{"formula": "BaRhGe2", "sg": "Cmcm", "xc": "r²SCAN", "resistivity times mean free path along worst axis [×10⁻¹⁶ Ω m²]": 42.2}
{"formula": "Ti2Zn2Al", "sg": "Cmmm", "xc": "r²SCAN", "resistivity times mean free path along worst axis [×10⁻¹⁶ Ω m²]": 28.6, "spin polarisation of current [%]": -31}
{"formula": "Sn3Pd2Sr", "sg": "C2/m, monoclinic", "xc": "r²SCAN", "resistivity times mean free path along worst axis [×10⁻¹⁶ Ω m²]": 35.8}
{"formula": "Pt3Ag3Te8", "sg": "R-3m, rhombohedral", "xc": "r2SCAN+rVV10", "resistivity times mean free path along worst axis [×10⁻¹⁶ Ω m²]": 29.8}
{"formula": "CuMnZr6", "sg": "I4/mmm, tetragonal", "xc": "r²SCAN", "resistivity times mean free path along worst axis [×10⁻¹⁶ Ω m²]": 19.2, "spin polarisation of current [%]": -1}
{"formula": "SnCo2Zr2", "sg": "Cmmm, orthorhombic", "xc": "r²SCAN", "resistivity times mean free path along worst axis [×10⁻¹⁶ Ω m²]": 33.3}
{"formula": "Ba2Rh", "sg": "C2/m", "xc": "r2SCAN+rVV10", "resistivity times mean free path along worst axis [×10⁻¹⁶ Ω m²]": 49.1, "spin polarisation of current [%]": -12}
{"formula": "Mo4V5Ti", "sg": "P4/mmm, tetragonal", "xc": "r²SCAN", "resistivity times mean free path along worst axis [×10⁻¹⁶ Ω m²]": 16.7, "spin polarisation of current [%]": 13}
{"formula": "Zn5AgCa", "sg": "Pnma, orthorhombic", "xc": "r²SCAN", "resistivity times mean free path along worst axis [×10⁻¹⁶ Ω m²]": 33.5}
{"formula": "PtRh2Y3", "sg": "P4/mmm, tetragonal", "xc": "r²SCAN", "resistivity times mean free path along worst axis [×10⁻¹⁶ Ω m²]": 15.6}
{"formula": "Mg4Au3Ga", "sg": "P4/mmm", "xc": "r²SCAN", "resistivity times mean free path along worst axis [×10⁻¹⁶ Ω m²]": 10.3}
{"formula": "Ga2Zn3Ag2", "sg": "C2/m, monoclinic", "xc": "r²SCAN", "resistivity times mean free path along worst axis [×10⁻¹⁶ Ω m²]": 15.4}